Formula  Space group  Case  Method  Remark  Surface energy per unit area [J/m^2]  experimental value
cubic Pd₂Zr₄N(331) surface  Fd3̄m  -  DFT-r2SCAN  -  2.1  -
tetragonal RhOs₃SrB₄(100) surface  I4̄  -  DFT-r2SCAN  -  2.0  -
cubic Os₃PaB(221) surface  Pm3̄m  -  DFT-r2SCAN  -  2.8  -
WMo3Se2S6  P-6m2  (0001) surface  r2SCAN+rVV10  -  0.2  -
MgFeScO4  P4122  (110) surface  r2SCAN+U  -  1.4  -
tetragonal YOF(111) surface  P4/n  -  DFT-r2SCAN  -  1.0  -
triclinic Sc₇Sb₉S₂₄(001) surface  P1  -  DFT-r2SCAN  may be polar  0.4  -
monoclinic CuLaO₃(201) surface  C2/c  -  r2SCAN+U  -  0.8  -
trigonal Ta₃Ti₃C₄N₂(011̄3) surface  P3̄m1  -  DFT-r2SCAN  -  1.9  -
hexagonal MgBa₃Te₂S₃(101̄0) surface  P6₃/m  -  r2SCAN+rVV10  -  0.4  -
Hg2In4Sn3  I4/mmm  (114) surface  DFT-r2SCAN  -  0.3  -
rhombohedral GaScBiO₄(0001) surface  R3̄m  -  DFT-r2SCAN  -  0.4  -
ZrTaC2  R-3m  (10-14) surface  DFT-r2SCAN  -  1.7  -
trigonal Zr₂CaN₃(101̄3) surface  P3̄m1  -  DFT-r2SCAN  -  1.5  -
OsIr2ZnGa2Ge2  Pnn2  (103) surface  DFT-r2SCAN  may be polar  1.6  -
CsIn2Sb2  P-3m1  (0001) surface  r2SCAN+rVV10  -  0.4  -
monoclinic SnZnCs₂Te₄(111̄) surface  C2/c  -  r2SCAN+rVV10  -  0.2  -
orthorhombic NbPTe(001) surface  Immm  -  r2SCAN+rVV10  perhaps lowered by a distortion  0.6  -
MgIrIn  P42/mmc  (201) surface  DFT-r2SCAN  -  1.4  -
orthorhombic GeAs(110) surface  Pnnm  -  DFT-r2SCAN  -  0.3  -
tetragonal SnZnN₂(001) surface  P4̄m2  -  DFT-r2SCAN  may be polar  1.4  -
tetragonal AuAg₂CuLi₈Sb₄(112) surface  I4̄2m  -  DFT-r2SCAN  -  0.5  -
monoclinic PtY₂O₅(601̄) surface  C2/m  -  DFT-PBEsol  -  1.3  -
Ta2CN  P63/mmc  (20-23) surface  DFT-r2SCAN  -  2.7  -
monoclinic SiO₂(100) surface  Cc  -  DFT-r2SCAN  -  1.9  SiO2 (amorphous): mean surface energy 0.259 J/m² (296 K, surface in air, HF solution calorimetry)
Mo  Im-3m  (411) surface  DFT-r2SCAN  -  3.3  Mo (bcc, Im-3m): mean surface energy 2.2 J/m²
cubic WCaRa₂O₆(110) surface  Fm3̄m  -  r2SCAN+U  -  1.1  -
trigonal Al₅Mg₃ScC₆(21̄1̄1) surface  P31m  -  DFT-r2SCAN  -  1.4  -
triclinic Cu₄B₉Se₉(111) surface  P1̄  -  DFT-r2SCAN  -  0.1  -
orthorhombic AlGaYSi(170) surface  Cmcm  -  DFT-r2SCAN  -  0.8  -
hexagonal RuZr₆Si₂(0001) surface  P6̄2m  -  DFT-r2SCAN  -  1.8  -
tetragonal Re₂TaTi(001) surface  P4/mmm  -  DFT-r2SCAN  -  3.7  -